HSE06 on r2SCAN geometries gives an O atom (bonded to 1 In and 2 Ga; 3.44 Å from the defect) at an O vacancy (charge 0; the missing O was bonded to 2 In, 1 Ga and 1 Zn; nearest metals Zn at 1.5 Å, Ga at 1.6 Å, In at 2.3 Å, In at 2.6 Å and Zn at 3.8 Å) in amorphous InGaZnO4 of low density (5.53 g/cm³) (remark: such values missed their lab check; a learned potential made the glass) a ¹⁷O C_Q of 4.50 MHz.